Relaxed structures from a DFT study of a Ge dangling bond (backed by two Ge and one Si) near the interface of SiO2 on relaxed Si0.25Ge0.75(001)

They can include metastable forms and reference structures, such as a clean host or a free molecule. Learned potentials proposed many of the starting structures, and made any amorphous part.

A reaction's end (Ge70H5O73Si66, net moment 1 μB), relaxed in r2SCAN:
214
Lattice="11.2212 0 0 0 11.2212 0 0.0683 0.5976 30.4881" pbc="T T T"
O 10.557 5.554 0.105
O 11.154 0.317 0.349
O 5.402 9.314 0.446
O 3.592 11.135 0.441
Ge 6.704 1.232 0.464
Ge 1.666 7.424 0.487
Si 4.795 4.826 0.728
Si 6.681 6.382 0.729
Si 0.982 1.489 0.812
Si 10.089 10.381 0.825
Si 9.632 4.478 0.9
Si 5.896 8.386 1.707
Si 2.777 0.383 1.816
Ge 5.679 2.946 1.94
Ge 2.908 5.825 1.876
Ge 8.346 0.218 2.011
Ge 0.102 8.653 1.964
Ge 11.062 3.035 2.114
Ge 8.312 5.749 2.325
Ge 4.178 1.605 3.334
Ge 1.462 4.413 3.336
Ge 4.308 7.277 3.28
Ge 7.055 9.836 3.312
Ge 1.59 10.034 3.313
Ge 9.865 7.274 3.419
Ge 9.716 1.599 3.52
Ge 7.012 4.201 3.6
Ge 0.044 0.141 4.747
Ge 5.596 0.091 4.688
Si 2.922 8.63 4.744
Si 2.831 3.012 4.76
Ge 0.034 5.79 4.779
Ge 5.571 5.759 4.795
Si 8.483 8.62 4.819
Si 8.443 2.946 4.99
Ge 1.44 1.601 6.137
Ge 1.479 7.229 6.122
Ge 7.067 7.18 6.144
Ge 7.003 1.493 6.191
Si 4.179 4.371 6.175
Si 9.865 4.386 6.205
Si 4.237 9.98 6.156
Si 9.861 9.984 6.169
Ge 2.851 0.163 7.545
Ge 5.637 8.601 7.542
Ge 0.031 2.989 7.573
Ge 5.593 2.966 7.552
Ge 2.823 5.778 7.565
Ge 8.463 5.772 7.578
Ge 0.033 8.6 7.559
Ge 8.468 11.348 7.581
Ge 4.209 1.584 9.012
Ge 9.844 1.579 8.995
Ge 7.053 4.338 8.984
Ge 1.441 4.365 9.007
Ge 4.227 7.201 8.976
Ge 9.836 7.202 9.005
Ge 1.458 9.978 8.999
Ge 7.057 9.958 9.001
Si 2.848 3 10.4
Si 8.471 2.974 10.383
Ge 11.217 5.744 10.405
Ge 5.613 5.756 10.376
Si 2.86 8.59 10.391
Si 8.438 8.592 10.394
Ge 0.028 11.378 10.415
Ge 5.641 11.382 10.405
Si 9.81 9.965 11.741
Ge 1.466 1.614 11.797
Ge 7.085 1.603 11.79
Si 9.821 4.332 11.779
Si 4.216 4.371 11.768
Ge 1.454 7.16 11.757
Ge 7.033 7.184 11.768
Si 4.241 9.966 11.757
Ge 8.424 5.727 13.145
Ge 11.183 8.546 13.088
Ge 11.244 3.011 13.216
Ge 5.658 3.057 13.161
Ge 2.828 5.719 13.203
Ge 5.59 8.575 13.188
Ge 2.908 11.389 13.152
Ge 8.487 11.369 13.183
Ge 1.392 9.96 14.419
Ge 4.342 1.61 14.579
Ge 9.844 1.603 14.634
Ge 9.837 7.091 14.553
Ge 4.142 7.189 14.633
Ge 7.088 9.923 14.578
Ge 1.449 4.345 14.727
Ge 7 4.463 14.683
Si 8.511 8.53 15.932
Si 2.666 8.597 15.917
Si 2.885 2.875 16.046
Si 8.431 3.023 15.985
Ge 0.085 11.348 15.954
Ge 5.76 11.369 15.997
Ge 11.243 5.82 16.135
Ge 5.566 5.923 16.142
Ge 3.773 10.371 17.029
Si 2.043 0.86 17.125
Si 10.313 9.513 17.112
Si 7.22 1.554 17.338
Si 0.839 7.837 17.259
Si 4.268 4.301 17.384
Si 7.061 7.391 17.427
Ge 9.905 4.21 17.488
H 10.925 3.166 17.969
O 8.426 0.904 18.284
O 7.742 6.279 18.392
Si 5.555 2.672 18.54
O 3.305 5.082 18.509
O 6.492 8.552 18.459
H 3.974 10.016 18.499
O 9.897 9.94 18.654
O 1.865 0.803 18.786
O 1.033 7.709 18.909
O 4.371 1.611 18.971
Si 8.887 5.508 19.229
Si 9.012 11.085 19.377
Si 2.936 1.587 19.718
O 0.897 5.222 19.658
Si 2.387 4.625 19.766
O 9.951 6.617 19.775
O 2.281 3.042 19.853
O 6.23 3.179 19.924
Si 0.332 6.709 19.973
Si 6.658 9.16 19.954
O 7.71 10.38 20.044
O 9.969 0.621 20.468
O 8.16 4.838 20.524
O 5.216 9.692 20.501
Si 6.71 4.278 20.987
O 5.584 5.44 21.026
O 7.154 8.003 20.996
O 3.203 0.992 21.18
O 2.986 5.118 21.173
O 3.959 7.512 21.265
O 0.676 7.157 21.483
Si 4.226 5.98 21.702
Si 4.423 8.987 21.736
Si 10.569 11.46 21.935
O 3.136 9.828 22.209
O 10.06 9.945 22.154
O 0.958 11.447 22.167
O 6.836 3.523 22.395
Si 2.566 11.344 22.372
Si 6.942 7.978 22.606
O 5.54 8.762 22.919
O 9.934 1.232 23.037
Si 0.516 6.899 23.066
O 6.912 6.46 23.152
O 4.24 5.833 23.314
O 11.034 5.479 23.38
O 8.153 8.669 23.376
Si 9.672 9.138 23.486
O 10.761 7.993 23.722
O 3.09 0.657 23.806
O 1.943 6.991 23.803
Si 6.566 3.056 23.911
O 5.183 2.247 24.059
O 7.718 2 24.314
Si 9.326 1.952 24.343
O 9.858 3.453 24.375
Si 3.222 6.295 24.489
Si 10.149 4.996 24.646
Si 7.187 5.921 24.661
O 6.589 4.415 24.817
O 8.789 5.847 24.838
O 9.681 10.082 24.762
Si 4.084 1.379 24.868
O 2.807 4.993 25.334
O 3.939 7.372 25.452
O 9.765 1.218 25.73
O 3.191 2.422 25.712
O 6.537 6.99 25.703
O 4.767 11.563 25.919
O 10.99 5.15 26.01
Si 10.224 10.907 25.996
O 0.617 10.809 26.102
Si 3.223 3.868 26.406
Si 5.203 7.593 26.439
O 5.233 9.157 26.863
O 4.66 4.192 27.069
Si 4.521 10.587 27.202
H 8.184 1.721 27.271
O 9.584 10.286 27.347
O 2.908 10.428 27.34
Si 1.434 11.029 27.492
O 2.188 3.854 27.622
Si 10.739 5.074 27.597
O 7.326 1.847 27.69
H 7.206 2.803 27.733
O 1.342 1.378 27.827
O 5.032 6.713 27.791
O 9.226 5.564 27.942
O 10.945 3.548 28.147
Si 5.238 5.162 28.219
O 6.805 4.732 28.332
O 0.582 6.091 28.285
Si 1.187 2.87 28.396
O 5.014 11.158 28.648
Si 10.304 9.747 28.693
O 0.644 10.217 28.653
O 10.336 8.149 28.872
Si 8.076 5.417 29.068
Si 0.174 7.077 29.512
O 4.526 4.969 29.655
O 7.528 6.813 29.728
O 9.506 10.394 29.932
O 1.571 2.858 29.957
O 8.666 4.453 30.249
Si 5.117 11.357 30.272
H 2.737 9.038 30.432

A reaction's end (Ge70H5O73Si66, net moment 1 μB), relaxed in r2SCAN:
214
Lattice="11.2212 0 0 0 11.2212 0 0.0683 0.5976 30.4881" pbc="T T T"
O 10.593 5.534 0.09
O 11.143 0.318 0.333
O 3.492 11.008 0.447
Ge 1.681 7.429 0.496
O 5.446 9.342 0.48
Si 4.819 4.879 0.739
Si 6.717 6.424 0.75
Si 0.98 1.476 0.805
Si 10.081 10.397 0.844
Si 9.643 4.49 0.893
Si 5.931 8.41 1.742
Si 2.747 0.345 1.833
Ge 5.707 2.943 1.903
Ge 2.929 5.848 1.9
Ge 0.115 8.662 1.974
Ge 11.075 3.035 2.108
Ge 8.443 0.225 2.157
Ge 8.344 5.763 2.331
Ge 4.204 1.592 3.297
Ge 1.483 4.412 3.332
Ge 4.339 7.288 3.301
Ge 9.895 7.278 3.435
Ge 7.08 9.847 3.352
Ge 1.599 10.016 3.35
Ge 9.811 1.603 3.598
Ge 7.06 4.183 3.582
Ge 5.607 0.096 4.701
Si 2.866 3.002 4.743
Ge 0.112 0.132 4.815
Ge 5.608 5.743 4.789
Ge 0.06 5.785 4.789
Si 2.95 8.626 4.77
Si 8.511 8.614 4.843
Si 8.479 2.944 5.009
Ge 1.502 7.223 6.136
Ge 7.024 1.493 6.198
Ge 1.504 1.605 6.169
Si 4.206 4.362 6.168
Si 9.89 4.391 6.223
Ge 7.096 7.164 6.156
Si 4.261 9.982 6.177
Si 9.885 9.981 6.193
Ge 5.662 8.591 7.549
Ge 2.892 0.161 7.58
Ge 0.062 2.985 7.581
Ge 5.615 2.964 7.56
Ge 2.849 5.768 7.567
Ge 8.488 5.768 7.6
Ge 0.057 8.592 7.577
Ge 8.485 11.347 7.593
Ge 4.242 1.585 9.035
Ge 9.867 1.577 9.001
Ge 7.073 4.334 8.995
Ge 1.465 4.363 9.016
Ge 4.247 7.194 8.982
Ge 9.857 7.2 9.023
Ge 1.479 9.976 9.013
Ge 7.077 9.951 9.011
Si 2.867 2.996 10.412
Si 8.491 2.967 10.391
Ge 11.237 5.738 10.415
Ge 5.63 5.752 10.385
Si 2.879 8.582 10.399
Si 8.456 8.589 10.407
Ge 0.044 11.374 10.425
Ge 5.666 11.375 10.42
Ge 1.481 1.611 11.806
Ge 7.108 1.598 11.802
Si 9.837 4.328 11.787
Si 4.231 4.369 11.778
Ge 1.47 7.156 11.765
Ge 7.048 7.18 11.776
Si 4.257 9.961 11.764
Si 9.826 9.962 11.752
Ge 11.197 8.54 13.096
Ge 0.033 3.005 13.225
Ge 5.673 3.051 13.166
Ge 2.838 5.713 13.211
Ge 8.437 5.721 13.152
Ge 5.602 8.569 13.194
Ge 2.921 11.383 13.157
Ge 8.503 11.364 13.196
Ge 1.402 9.957 14.425
Ge 4.353 1.604 14.581
Ge 9.854 1.601 14.645
Ge 9.847 7.086 14.56
Ge 4.147 7.188 14.635
Ge 7.098 9.917 14.583
Ge 1.457 4.341 14.734
Ge 7.009 4.458 14.688
Si 8.517 8.523 15.936
Si 2.673 8.594 15.922
Si 2.891 2.865 16.046
Si 8.435 3.018 15.993
Ge 0.092 11.343 15.96
Ge 5.767 11.361 15.999
Ge 11.25 5.815 16.145
Ge 5.564 5.916 16.139
Ge 3.781 10.367 17.034
Si 2.05 0.853 17.128
Si 10.316 9.51 17.117
Si 7.216 1.548 17.34
Si 0.845 7.836 17.263
Si 4.26 4.299 17.382
Si 7.053 7.386 17.42
Ge 9.905 4.207 17.496
H 10.922 3.163 17.984
O 8.416 0.9 18.293
O 7.722 6.265 18.383
O 6.48 8.548 18.447
Si 5.551 2.675 18.538
O 3.278 5.08 18.491
H 3.982 10.015 18.503
O 9.896 9.941 18.656
O 1.87 0.793 18.788
O 1.039 7.716 18.913
O 4.368 1.625 18.996
Si 8.877 5.516 19.224
Si 9.002 11.078 19.384
Si 2.925 1.593 19.725
O 0.871 5.231 19.654
O 9.935 6.643 19.741
O 2.252 3.043 19.836
Si 2.36 4.626 19.75
O 6.263 3.187 19.9
Si 6.644 9.149 19.946
Si 0.313 6.721 19.968
O 7.701 10.364 20.041
O 9.952 0.61 20.48
O 8.159 4.864 20.533
O 5.204 9.684 20.495
Si 6.71 4.287 20.977
O 5.561 5.428 21.006
O 7.133 7.983 20.979
O 3.178 1.009 21.194
O 2.964 5.118 21.154
O 3.94 7.508 21.261
O 0.626 7.171 21.481
Si 4.206 5.972 21.687
Si 4.41 8.982 21.732
Si 10.547 11.459 21.953
O 3.132 9.836 22.209
O 10.031 9.95 22.189
O 0.938 11.437 22.171
O 6.834 3.519 22.377
Si 2.544 11.345 22.377
Si 6.926 7.95 22.589
O 5.53 8.745 22.909
O 9.914 1.235 23.048
O 6.891 6.431 23.128
Si 0.479 6.908 23.065
O 4.215 5.807 23.296
O 10.993 5.489 23.378
O 8.139 8.624 23.361
Si 9.639 9.134 23.514
O 3.055 0.66 23.817
O 1.921 6.983 23.769
O 10.753 8.011 23.751
Si 6.546 3.05 23.887
O 5.161 2.24 24.013
O 7.689 1.994 24.312
Si 9.298 1.949 24.358
O 9.832 3.451 24.376
Si 3.194 6.291 24.461
Si 10.124 4.992 24.649
Si 7.162 5.904 24.643
O 6.555 4.404 24.798
O 8.761 5.837 24.845
O 9.578 10.061 24.802
Si 4.063 1.401 24.851
O 2.775 5.013 25.337
O 3.912 7.385 25.398
O 9.729 1.214 25.736
O 3.202 2.461 25.7
O 6.508 6.982 25.669
O 4.755 11.605 25.919
O 10.979 5.145 26.006
Si 10.145 10.901 26.02
O 0.54 10.788 26.088
Si 3.218 3.899 26.41
Si 5.175 7.605 26.38
O 5.215 9.177 26.754
O 4.644 4.255 27.078
Si 4.458 10.561 27.134
O 2.848 10.407 27.237
O 9.541 10.283 27.388
Si 1.386 11.027 27.452
O 2.183 3.853 27.625
Si 10.754 5.09 27.596
O 1.328 1.381 27.777
O 4.986 6.782 27.76
O 9.257 5.619 27.949
O 10.945 3.568 28.171
Si 5.227 5.243 28.212
O 6.803 4.875 28.306
O 0.615 6.099 28.271
Si 1.182 2.861 28.385
O 0.628 10.239 28.65
O 4.922 11.047 28.618
Si 10.295 9.744 28.716
O 10.364 8.143 28.869
Si 8.083 5.507 29.049
H 5.64 2.839 29.284
Si 0.204 7.076 29.504
O 4.517 5.096 29.658
H 8.423 2.621 29.833
O 7.579 6.896 29.755
O 7.979 1.766 29.927
O 1.588 2.818 29.942
O 9.509 10.335 29.987
O 8.65 4.501 30.229
Si 5.004 11.287 30.235
Ge 6.284 2.058 30.441
H 2.753 9.034 30.427

A reaction's end (Ge70H5O73Si66, net moment 1 μB), relaxed in r2SCAN:
214
Lattice="11.2212 0 0 0 11.2212 0 0.0683 0.5976 30.4881" pbc="T T T"
O 10.591 5.56 0.094
O 11.135 0.317 0.359
O 3.564 11.124 0.437
Ge 6.688 1.112 0.513
Ge 1.686 7.427 0.487
O 5.342 9.28 0.479
Si 4.817 4.831 0.707
Si 6.698 6.399 0.733
Si 0.973 1.485 0.81
Si 10.091 10.365 0.837
Si 9.645 4.502 0.883
Si 5.883 8.369 1.735
Si 2.765 0.379 1.822
Ge 5.704 2.949 1.908
Ge 2.924 5.815 1.868
Ge 0.118 8.645 1.965
Ge 8.366 0.171 2.068
Ge 11.053 3.036 2.104
Ge 8.326 5.753 2.323
Ge 4.2 1.605 3.313
Ge 1.469 4.405 3.325
Ge 4.308 7.256 3.296
Ge 7.054 9.808 3.342
Ge 1.596 10.026 3.322
Ge 9.88 7.27 3.422
Ge 9.73 1.594 3.532
Ge 7.029 4.193 3.588
Si 2.847 3.002 4.746
Ge 5.598 11.306 4.694
Ge 0.057 0.135 4.756
Ge 5.585 5.742 4.797
Ge 0.046 5.78 4.777
Si 2.928 8.621 4.751
Si 8.491 8.601 4.834
Si 8.45 2.94 4.993
Ge 1.458 1.595 6.135
Ge 1.484 7.221 6.126
Ge 7.008 1.487 6.192
Si 4.187 4.359 6.172
Si 9.875 4.379 6.206
Ge 7.076 7.161 6.153
Si 4.242 9.972 6.162
Si 9.868 9.978 6.174
Ge 5.646 8.591 7.544
Ge 2.859 0.155 7.551
Ge 0.045 2.98 7.57
Ge 5.598 2.957 7.555
Ge 2.832 5.769 7.564
Ge 8.472 5.759 7.585
Ge 0.039 8.592 7.562
Ge 8.474 11.342 7.583
Ge 4.216 1.576 9.016
Ge 9.853 1.573 8.993
Ge 7.06 4.329 8.987
Ge 1.449 4.359 9.007
Ge 4.234 7.193 8.977
Ge 9.842 7.195 9.009
Ge 1.463 9.971 9.002
Ge 7.064 9.95 9.003
Si 2.853 2.993 10.402
Si 8.479 2.965 10.384
Ge 5.619 5.749 10.378
Ge 11.224 5.737 10.406
Si 2.866 8.582 10.392
Si 8.444 8.585 10.397
Ge 0.033 11.371 10.417
Ge 5.648 11.373 10.407
Si 9.815 9.958 11.744
Ge 1.47 1.608 11.799
Ge 7.093 1.596 11.792
Si 9.827 4.325 11.78
Si 4.221 4.364 11.77
Ge 1.459 7.154 11.759
Ge 7.037 7.178 11.77
Si 4.246 9.959 11.758
Ge 8.429 5.721 13.146
Ge 11.188 8.54 13.09
Ge 11.248 3.004 13.218
Ge 5.664 3.051 13.162
Ge 2.832 5.712 13.205
Ge 5.595 8.569 13.189
Ge 2.913 11.383 13.152
Ge 8.492 11.362 13.187
Ge 1.396 9.956 14.419
Ge 4.346 1.604 14.579
Ge 9.848 1.599 14.637
Ge 9.84 7.085 14.554
Ge 4.144 7.185 14.633
Ge 7.091 9.917 14.581
Ge 1.452 4.339 14.729
Ge 7.003 4.459 14.684
Si 8.513 8.524 15.933
Si 2.669 8.593 15.917
Si 2.888 2.869 16.046
Si 8.433 3.018 15.987
Ge 0.089 11.344 15.955
Ge 5.762 11.364 15.999
Ge 11.246 5.815 16.137
Ge 5.567 5.919 16.141
Ge 3.776 10.366 17.032
Si 2.046 0.856 17.128
Si 10.315 9.509 17.111
Si 7.22 1.55 17.339
Si 0.841 7.834 17.256
Si 4.268 4.299 17.383
Si 7.061 7.386 17.428
Ge 9.906 4.206 17.491
H 10.926 3.162 17.972
O 8.427 0.9 18.282
O 7.735 6.268 18.389
Si 5.556 2.672 18.542
O 3.298 5.083 18.501
O 6.494 8.548 18.46
H 3.977 10.01 18.501
O 9.898 9.937 18.652
O 1.869 0.801 18.788
O 1.036 7.711 18.906
O 4.372 1.614 18.98
Si 8.885 5.507 19.229
Si 9.014 11.082 19.378
Si 2.935 1.591 19.722
O 0.893 5.228 19.66
O 2.276 3.045 19.845
Si 2.382 4.629 19.761
O 9.947 6.624 19.76
O 6.24 3.183 19.919
Si 0.327 6.715 19.97
Si 6.659 9.158 19.955
O 7.712 10.377 20.042
O 9.973 0.621 20.463
O 8.163 4.842 20.529
O 5.216 9.692 20.497
Si 6.713 4.279 20.99
O 5.584 5.438 21.028
O 7.152 8.002 20.999
O 3.196 1.004 21.188
O 2.986 5.121 21.165
O 3.961 7.514 21.265
O 0.658 7.173 21.478
Si 4.225 5.98 21.701
Si 4.422 8.991 21.735
Si 10.564 11.473 21.939
O 3.135 9.834 22.204
O 10.042 9.964 22.168
O 0.954 11.447 22.171
O 6.838 3.517 22.394
Si 2.561 11.348 22.376
Si 6.938 7.98 22.609
O 5.538 8.769 22.918
O 9.932 1.258 23.026
Si 0.5 6.917 23.062
O 6.902 6.464 23.158
O 4.23 5.83 23.312
O 11.007 5.502 23.374
O 8.148 8.667 23.38
Si 9.661 9.155 23.5
O 10.763 8.02 23.729
O 3.087 0.655 23.813
O 1.933 6.995 23.786
Si 6.569 3.054 23.912
O 5.184 2.245 24.055
O 7.717 1.993 24.315
Si 9.328 1.964 24.347
O 9.834 3.476 24.362
Si 3.209 6.306 24.479
Si 10.133 5.012 24.644
Si 7.175 5.925 24.668
O 6.584 4.417 24.809
O 9.652 10.091 24.781
Si 4.078 1.393 24.867
O 8.777 5.866 24.855
O 2.794 5.016 25.341
O 3.922 7.4 25.426
O 9.806 1.237 25.714
O 3.185 2.444 25.699
O 6.513 6.989 25.708
O 4.758 11.588 25.936
O 10.994 5.158 25.999
Si 10.212 10.923 26.006
O 0.606 10.789 26.111
Si 3.221 3.886 26.404
Si 5.176 7.605 26.428
O 5.218 9.171 26.849
H 6.876 2.141 27.062
O 4.661 4.211 27.057
Si 4.505 10.592 27.202
O 9.576 10.304 27.361
O 2.897 10.447 27.36
Si 1.417 11.043 27.496
O 2.192 3.861 27.626
Si 10.755 5.107 27.587
O 1.317 1.397 27.802
O 4.971 6.738 27.782
O 9.257 5.636 27.937
O 10.945 3.588 28.165
Si 5.239 5.191 28.198
O 6.816 4.852 28.294
O 0.612 6.117 28.267
Si 1.179 2.883 28.391
Si 10.299 9.762 28.701
O 0.636 10.248 28.675
O 5.027 11.15 28.652
O 10.356 8.162 28.869
Si 8.084 5.504 29.035
O 7.54 2.072 29.44
H 8.207 2.761 29.55
Si 0.199 7.094 29.499
O 4.54 4.972 29.641
O 7.566 6.889 29.74
O 1.567 2.842 29.952
O 9.495 10.374 29.955
O 8.668 4.508 30.214
Si 5.078 11.312 30.282
H 2.757 9.048 30.446

A reaction's end (Ge70H5O73Si66, net moment 1 μB), relaxed in r2SCAN:
214
Lattice="11.2212 0 0 0 11.2212 0 0.0683 0.5976 30.4881" pbc="T T T"
O 10.526 5.587 0.105
O 11.14 0.321 0.335
O 5.409 9.323 0.44
O 3.601 11.147 0.422
Ge 6.718 1.262 0.459
Ge 1.658 7.422 0.48
Si 4.786 4.831 0.722
Si 6.679 6.385 0.723
Si 0.979 1.485 0.802
Si 10.085 10.38 0.828
Si 9.621 4.487 0.895
Si 5.897 8.39 1.702
Si 2.78 0.383 1.801
Ge 5.67 2.956 1.944
Ge 2.904 5.83 1.875
Ge 8.34 0.224 2.006
Ge 0.1 8.653 1.964
Ge 11.063 3.042 2.099
Ge 8.301 5.748 2.328
Ge 4.173 1.607 3.329
Ge 1.46 4.415 3.332
Ge 4.307 7.283 3.276
Ge 7.056 9.84 3.309
Ge 1.593 10.036 3.306
Ge 9.86 7.273 3.416
Ge 9.718 1.603 3.509
Ge 7.004 4.204 3.604
Ge 0.045 0.145 4.74
Ge 5.594 0.094 4.682
Si 2.922 8.633 4.741
Si 2.826 3.012 4.758
Ge 0.031 5.79 4.776
Ge 5.566 5.765 4.796
Si 8.48 8.622 4.816
Si 8.443 2.946 4.984
Ge 1.437 1.603 6.136
Ge 1.478 7.231 6.117
Ge 7.065 7.183 6.144
Ge 7.002 1.494 6.186
Si 4.176 4.372 6.172
Si 9.862 4.387 6.203
Si 4.236 9.983 6.154
Si 9.862 9.986 6.163
Ge 2.85 0.165 7.543
Ge 5.593 2.967 7.548
Ge 5.636 8.604 7.541
Ge 0.028 2.99 7.572
Ge 2.821 5.779 7.562
Ge 8.461 5.773 7.576
Ge 0.033 8.601 7.555
Ge 8.468 11.349 7.577
Ge 4.209 1.585 9.009
Ge 9.842 1.579 8.993
Ge 7.053 4.339 8.982
Ge 1.44 4.366 9.005
Ge 4.226 7.202 8.974
Ge 9.836 7.203 9.002
Ge 1.458 9.979 8.996
Ge 7.057 9.959 8.999
Si 2.848 3.001 10.398
Si 8.471 2.974 10.382
Ge 11.217 5.745 10.403
Ge 5.613 5.757 10.374
Si 2.86 8.59 10.389
Si 8.439 8.592 10.392
Ge 0.028 11.379 10.412
Ge 5.641 11.383 10.403
Si 9.811 9.965 11.74
Ge 1.467 1.614 11.795
Ge 7.086 1.604 11.79
Si 9.822 4.331 11.778
Si 4.216 4.371 11.767
Ge 1.454 7.16 11.756
Ge 7.033 7.184 11.766
Si 4.242 9.966 11.755
Ge 8.424 5.726 13.143
Ge 11.184 8.546 13.087
Ge 11.245 3.01 13.216
Ge 5.659 3.058 13.161
Ge 2.829 5.719 13.203
Ge 5.591 8.574 13.187
Ge 2.909 11.39 13.151
Ge 8.488 11.369 13.183
Ge 1.394 9.96 14.417
Ge 4.343 1.61 14.579
Ge 9.846 1.602 14.634
Ge 9.838 7.089 14.55
Ge 4.144 7.188 14.633
Ge 7.089 9.922 14.578
Ge 1.453 4.343 14.727
Ge 7.002 4.463 14.683
Si 8.512 8.527 15.929
Si 2.668 8.597 15.915
Si 2.889 2.875 16.049
Si 8.433 3.022 15.985
Ge 0.087 11.348 15.954
Ge 5.762 11.369 15.997
Ge 11.246 5.819 16.133
Ge 5.568 5.922 16.144
Ge 3.775 10.371 17.03
Si 2.045 0.861 17.126
Si 10.316 9.509 17.106
Si 7.223 1.551 17.339
Si 0.842 7.835 17.255
Si 4.275 4.299 17.39
Si 7.066 7.389 17.43
Ge 9.909 4.209 17.487
H 10.929 3.166 17.968
O 8.431 0.898 18.279
O 7.745 6.276 18.395
Si 5.562 2.668 18.548
O 3.312 5.082 18.514
O 6.499 8.55 18.463
H 3.977 10.014 18.499
O 9.896 9.929 18.648
O 1.868 0.805 18.788
O 1.036 7.71 18.906
O 4.375 1.61 18.977
Si 8.892 5.505 19.23
Si 9.018 11.079 19.372
Si 2.938 1.587 19.721
O 0.904 5.226 19.666
Si 2.393 4.626 19.772
O 9.955 6.616 19.774
O 2.285 3.043 19.857
O 6.24 3.165 19.936
Si 0.336 6.713 19.974
Si 6.664 9.16 19.958
O 7.717 10.38 20.046
O 9.986 0.611 20.455
O 8.17 4.83 20.525
O 5.221 9.693 20.501
Si 6.727 4.263 20.998
O 5.596 5.42 21.045
O 7.158 8.005 21.004
O 3.2 0.992 21.184
O 2.996 5.117 21.178
O 3.98 7.506 21.264
O 0.676 7.171 21.481
Si 4.238 5.974 21.709
Si 4.428 8.986 21.736
Si 10.571 11.465 21.931
O 3.135 9.823 22.202
O 10.055 9.955 22.165
O 0.959 11.448 22.183
O 6.873 3.504 22.405
Si 2.568 11.339 22.375
Si 6.944 7.983 22.613
O 5.542 8.77 22.923
O 9.915 1.245 23.01
Si 0.524 6.919 23.066
O 6.911 6.468 23.162
O 4.245 5.836 23.321
O 11.048 5.498 23.39
O 8.153 8.675 23.386
Si 9.671 9.147 23.497
O 10.768 8.009 23.727
O 3.108 0.645 23.808
O 1.955 7.017 23.795
Si 6.589 3.051 23.924
O 5.202 2.243 24.06
Si 9.344 1.963 24.337
O 9.849 3.472 24.329
O 7.733 1.995 24.359
Si 3.224 6.311 24.487
Si 10.15 5.004 24.64
Si 7.191 5.924 24.669
O 6.596 4.418 24.815
O 8.795 5.862 24.841
O 9.675 10.076 24.787
Si 4.094 1.385 24.865
O 2.79 5.011 25.329
O 3.942 7.386 25.451
O 9.872 1.237 25.69
O 3.191 2.434 25.691
O 6.538 6.989 25.715
O 4.78 11.583 25.933
O 10.983 5.122 26.014
Si 10.266 10.921 25.985
O 0.652 10.752 26.105
Si 3.206 3.878 26.392
Si 5.203 7.595 26.446
O 5.249 9.164 26.864
O 4.632 4.204 27.07
Si 4.544 10.594 27.211
O 2.937 10.437 27.377
O 9.608 10.365 27.367
Si 1.452 11.015 27.498
O 2.15 3.847 27.592
Si 10.72 5.056 27.598
O 1.32 1.367 27.802
O 5.01 6.72 27.795
O 9.213 5.555 27.938
H 8.515 0.936 28.156
O 10.916 3.522 28.157
Si 5.221 5.166 28.222
O 6.779 4.755 28.343
O 0.571 6.055 28.297
Si 1.175 2.856 28.383
O 8.27 1.817 28.458
H 9.101 2.309 28.48
O 5.077 11.185 28.639
Si 10.327 9.749 28.692
O 0.667 10.214 28.669
O 10.353 8.147 28.814
Si 8.058 5.413 29.063
Si 0.166 7.073 29.499
O 4.496 4.974 29.655
O 7.544 6.821 29.734
O 1.571 2.842 29.939
O 9.514 10.366 29.935
O 8.668 4.45 30.241
Si 5.139 11.375 30.276
H 2.732 9.034 30.424
